DFT results

Within rev-vdW-DF2//r2SCAN+rVV10, (2,4-dimethylpentadienyl)(ethylcyclopentadienyl)ruthenium adsorbed on amorphous SiO2 with 4.1 F per nm² (0.69 intact molecules per nm²) (remark: not checked against measurements; one small patch, and a learned potential made the glass; the surface is metastable, as it has a lower form) is found to have a binding energy to the surface (negative if bound) of -0.64 eV.
Al(NMe2)3 adsorbed on bare Si(100), with buckled dimers (p(2×2)) (0.85 intact molecules per nm²) was studied in RPBE-D3//r2SCAN+rVV10 (remark: the same calculation in r2SCAN+rVV10 missed its lab check; counts from the monomer, though the vapour can be largely dimers), where its binding energy to the surface (negative if bound) equals -3.26 eV.
Within r2SCAN+rVV10, atomic H adsorbed on aminated monoclinic HfO2(001), with 3.8 bridging NH2 and 3.8 bridging OH per nm² (at an adsorbate coverage of 0.95 per square nanometre) (remark: not checked against measurements; a self-trapped state could be lower; the gap nearly closes, so it's sensitive to the cell and method; the surface is metastable, as it has a lower form; a bond of the surface opens) is found to have a binding energy to the surface (negative if bound) of -0.49 eV and an E(adsorbate/surface) − E(surface) − ½E(H<sub>2</sub>) of 1.85 eV.
Within HSE06-D3//r2SCAN+rVV10, propane adsorbed on hydroxylated α-Al2O3(0001), with 15.3 bridging OH per nm² (0.73 intact molecules per nm²) (remark: not checked against measurements) is found to have a binding energy to the surface (negative if bound) of -0.38 eV.
Within RPBE, C<sub>2</sub>H<sub>2</sub> on the 0.25 ML hcp-O (2×2) precovered Ru(0001) surface (0.99 intact molecules per nm²) (remark: not checked against measurements) is found to have a binding energy to the surface (negative if bound) of -1.87 eV.